Within RPBE//r2SCAN+rVV10, the reaction Zr(NMe2)4 → C8H23N4Zr* + H* (by C-H scission; Zr(NMe2)4 = tetrakis(dimethylamido)zirconium) on clean Ru(0001) surface (1.01 nm² cell) (remark: not checked against measurements) is found to have a reaction energy (from the separated reactants to the adsorbed products) of -0.04 eV.
the bond scission of adsorbed Al(CH3)F2 that gives Al(CH3)F* and F* on molybdenum (111) was studied in optB88-vdW//rev-vdW-DF2 (remark: this method puts whole depositions too far uphill), where its reaction energy (each species adsorbed separately) equals 0.60 eV.
CH2NH(a) → CH2(a) + NH(a) on the copper (111) surface was studied in rev-vdW-DF2 (remark: not checked against measurements), where its reaction energy (each species adsorbed separately) equals 0.84 eV.
Within r2SCAN+rVV10, the reaction O-H* + Hf(OiPr)4 → O-Hf(OiPr)3* + iPrOH (Hf(OiPr)4 = tetraisopropoxohafnium) at a full inhibitor layer of (dimethylamino)trimethylsilane (bound by SiMe3(NMe2) + H* → SiC3H9* + C2H7N; 2.8 per nm²), less one molecule per cell, on amorphous SiO2 surface with an OH density of 4.1 nm⁻² (1.45 nm² cell) (remark: not checked against measurements; one patch of a glass that a learned potential made; the slab has a lower form) is found to have a reaction energy (from the separated reactants to the adsorbed products) of -1.46 eV and a reaction energy (from the separated reactants to the separated products) of -0.42 eV.